Nb2Ti2CN (space group Pm, #6)
functional: r2SCAN+D3(BJ)
E_form: -1.0 eV atom⁻¹